zirconia (space group Pca21), substitutional Ba on the Zr site (Ba_{Zr}), 1 out of 16 | r2SCAN+D3(BJ) | ΔE_sub 7.86 eV
Pb8S4Te3Se, nanosheet | r2SCAN | enthalpy of formation -0.48 eV atom⁻¹
HfV2P (space group Cmcm), (100) surface, 5.0 Å film | r2SCAN+SOC (remark: doubtful: it includes the strain energy of another functional's geometry) | surface energy per unit area 2.78 J/m²
PdNiAu2Sn4 (space group P2/m), substitutional Al on the Sn site (Al_{Sn}) (6-fold site), 1 out of 16 | MACE-MPA-0 (machine-learned potential) | ΔE_sub -0.18 eV
YRhZn2Cd2 (space group Imm2) | PBEsol | mean atomic volume 17.5 Å³/atom
Mg6SiCTe2 (space group Fm-3m) | r2SCAN (remark: doubtful: the cell and its end members may not have kept one structure) | ΔH_mix relative to Mg3CTe (Pm-3m) and Mg3SiTe (Pm-3m) -28.15 meV per atom
Mg4Rh5Zn (space group P4/mmm), (110) surface, 8.7 Å film | MS-PBEl (remark: doubtful: it includes the strain energy of another functional's geometry) | surface energy per unit area 1.66 J/m²
Co2AgCu2Al5 (space group Cm), (010) surface plane, 8.0 Å thick film | HSE12s | electron work function 4.55 eV
CsPbI2Cl (space group Pmn21) | r2SCAN | ρ 4.931 g/cc | mean nearest-neighbor separation 3.155 Å | a 4.646 Å | b lattice parameter 10.21 Å | lattice constant c 17.88 Å | mean nearest-neighbour (NN) separation for iodine 3.224 Å
CrB-type ScGa, (100) surface plane, 4.0 Å thick film | r2SCAN | electron work function 3.39 eV
CdZn3Te4 (space group R3m), (11-20) surface, 10.9 Å film | r2SCAN | surface energy per unit area 0.27 J/m²
Cr3Si-type Ti3Pt, substitutional Ir on the Pt site (Ir_{Pt}), 25% Ir doping | PBEsol+DMFT | highest long-lived on-site d-electron moment in the paramagnetic (PM) phase 0.198 μB | max. instantaneous d moment 1.639 μB
Nb2Pd (space group I4/mcm), (100) surface plane, 12.6 Å thick film | LDA | average DOS within approximately ±0.2 eV of the Fermi level 1.124 states/eV per atom
Sr2IrO3 (space group Immm), (100) surface plane, 3.6 Å thick film | vdW-DF-cx | electron work function 0.64 eV
La5PtZn4 (space group P4/mmm) | PET-OMat-S (machine-learned potential) | bulk modulus 49 GPa
BaLaAu4 (space group P6/mmm), (11-20) surface plane, 4.8 Å thick film | SOGGA (remark: doubtful: it includes the strain energy of another functional's geometry) | surface energy per unit area 0.95 J/m²
Na2AcYSe4 (space group P2/m), neutral Se vacancy (next to 2 Ac, 3 Na and 1 Y), 32-atom cell | r2SCAN | total spin magnetic moment of the cell 0.000 μB | maximum site-projected spin moment 0.103 μB
SrZrSe3 (space group Pnma), (010) surface, 7.9 Å film | HSE06 | mean nearest-neighbor separation 2.627 Å | geometric slab thickness excluding atomic radii 6.873 Å | closest atom–atom distance 2.496 Å
scandium(III) sulfide (space group C2/c), (010) surface plane, 5.4 Å thick film | r2SCAN | EA 3.68 eV
sodium nickel oxide (space group P21/c), (110) surface plane, 11.7 Å thick film | HSE06 | mean nearest-neighbor separation 1.965 Å | geometric slab thickness excluding atomic radii 11.00 Å | closest atom–atom distance 1.830 Å
CaZn3Ga (space group I4mm) | MACE-MPA-0 (machine-learned potential) | mean atomic volume 19.5 Å³/atom
Ru3IrCu2Al6 (space group P4/mmm), neutral Ru-site vacancy (V_{Ru}) (14-fold site), supercell size: 48 atoms, reference: pure elements | BEEF-vdW (remark: doubtful: it includes the strain energy of another functional's geometry) | defect formation enthalpy ΔH_f 1.51 eV
Ta2W2VC5 (space group I4/mmm), (110) surface plane, 4.4 Å thick film | r2SCAN | mean nearest-neighbor separation 2.098 Å | geometric slab thickness excluding atomic radii 2.277 Å | closest atom–atom distance 2.067 Å
CoIn2 (space group Fddd), (100) surface plane, 5.2 Å thick film | PBEsol+DMFT | highest long-lived on-site d-electron moment in the paramagnetic (PM) phase 1.208 μB | max. instantaneous d moment 1.659 μB | quasiparticle mass enhancement 2.802
LuZnSn2, slab model of the (100) surface, roughly 8 angstroms thick | PBEsol | a 4.261 Å | b lattice parameter 9.507 Å | mean nearest-neighbor separation 2.842 Å | thickness t measured between outermost atomic centres 6.806 Å
SrMg2Rh (space group Cmcm) | SOGGA | theoretical band gap 0.00 eV
Ti2Ir2CoCuAl2 (space group P-4m2), neutral Cu-site vacancy (V_{Cu}), supercell size: 32 atoms, reference: pure elements | PBEsol | defect formation enthalpy ΔH_f 0.43 eV
B5P2AsSb2 (space group C2), (100) surface plane, 7.7 Å thick film | PET-MAD-S 1.6 (machine-learned potential) | surface energy per unit area 1.90 J/m²
RuCoGa2 (space group Fm-3m), (110) surface plane, 4.1 Å thick film | PBEsol+SOC (remark: doubtful: it includes the strain energy of another functional's geometry) | surface energy per unit area 1.99 J/m²
SnGe7 (space group Imm2) | r2SCAN | a 4.086 Å | b lattice parameter 26.85 Å | lattice constant c 7.082 Å
Fe3Sn (space group Pm-3m), (111) surface plane, 8.6 Å thick film | PBEsol | surface energy per unit area 1.38 J/m²
Cu4Al3 (space group R3m), (11-20) surface plane, 4.1 Å thick film | r2SCAN | surface energy per unit area 1.40 J/m²